Compound; Space group; System; Method; Electron affinity χ [eV]
Ag2F6Zr; No. 136; (1 0 1) surface, terminated by AgF over F, from the bulk band edges; DFT-HSE06; 3.2
CuGd2RbS4; No. 63; (0 0 1) surface, terminated by S over Gd, from the bulk band edges; DFT-HSE06; 3.7
LaGaTeO6; P-31c; (10-12) surface, ending in 2 O over 2 O and GaTe, from the bulk band edges; DFT-r2SCAN; 3.5
MgAs2; I4122; (110) surface, ending in half a plane of Mg over 2 As, from the bulk band edges; DFT-r2SCAN; 3.4
PdScF6; P-1; (010) surface, ending in F over 2 F, from the bulk band edges; DFT-r2SCAN; 7.8
F6MgSnZn; No. 149; (10-10) surface, terminated by a half layer of SnF2 over Zn, from the bulk band edges; DFT-r2SCAN; 2.2
Mo2SeS3; P-6m2; (0001) surface, ending in S over Mo, S and Se, from the bulk band edges; DFT-HSE06; 4.4
LiYW2O8; P2/c; (011) surface, ending in O over half a plane of Li2O2 and W, from the bulk band edges; DFT-r2SCAN; 3.9